{"compound": "eitelite Na2Mg(CO3)2", "method": "HSE", "calculated band gap [eV]": 6.61}
{"compound": "SrP", "space_group": "No. 189", "method": "HSEsol", "calculated band gap [eV]": 1.11}
{"compound": "Li2Cr2Si2O11", "space_group": "No. 146", "method": "HSE", "calculated band gap [eV]": 4.05}
{"compound": "NaGaTe2", "space_group": "No. 122", "method": "DD-r2SCANH with spin-orbit coupling", "calculated band gap [eV]": 2.73}
{"compound": "NaAlSi3O8", "space_group": "No. 81", "method": "HSE", "calculated band gap [eV]": 7.01}
{"compound": "BaAgSF", "space_group": "No. 129", "method": "HSE", "calculated band gap [eV]": 2.52}
{"compound": "LuCo5", "space_group": "No. 191", "method": "GGA-PBE", "calculated band gap [eV]": 0.00}
{"compound": "Cs2NaTaS4", "space_group": "No. 11", "method": "an optimally tuned hybrid with spin-orbit coupling", "calculated band gap [eV]": 4.81}
{"compound": "SnMoSiO7", "space_group": "P1", "method": "r2SCANh", "calculated band gap [eV]": 3.88}
{"compound": "chalcostibite CuSbS2", "method": "HSE", "calculated band gap [eV]": 1.64, "lab value": "optical gap = 1.5 eV (surface oxidised to antimony oxide, optical measurements)"}
{"compound": "BaAg2PbS3", "space_group": "No. 160", "method": "HSE", "calculated band gap [eV]": 1.75}
{"compound": "NeK3Sb", "space_group": "Pm-3m", "method": "r²SCAN", "calculated band gap [eV]": 0.38}
{"compound": "Co5InGa4", "space_group": "No. 123", "method": "r²SCAN", "calculated band gap [eV]": 0.00}
{"compound": "Ca3BiS3Br3", "space_group": "R-3m", "method": "HSE", "calculated band gap [eV]": 1.54}
{"compound": "Na3CoH6", "space_group": "No. 225", "method": "HSE", "calculated band gap [eV]": 4.43}
{"compound": "KLaTi2O6", "space_group": "No. 121", "method": "HSE", "calculated band gap [eV]": 3.43}